formula	system	method	remark	Si 2p BE shift (zero at the mean line inside defect-free Si) [eV]
SiO2 on (001) silicon (model 3)	Si atom (bonded to 1 O at 1.64 Å and 3 Si at 2.33 to 2.35 Å; 2.9 Å from the defect's centre; 2.4 Å into the Si from the interface) at a regular Si-Si bond with added F (charge 0; spin moment 1 μB; 0.5 Å into the Si from the interface) in a stack	r2SCAN ΔSCF on HSE06 geometries	atoms' shifts narrowly missed their lab check; one small model of the interface; the mean of any spin-split line; the passivant doesn't stay bonded at the defect; the named bond stays whole, and another breaks; the frozen core made Si's shifts 12% too large in test molecules	0.58